Q: What does GLLB-SC give for AgCN [R3m, No. 160] (+0.5% biaxial strain parallel to (11-20))?
A: The calculated smallest direct gap is 6.585 eV.

Q: What does DFT (PBEsol) give for CdAuF5 [P-1] (-0.75% biaxial strain in the (001) plane)?
A: The calculated smallest direct gap is 2.386 eV.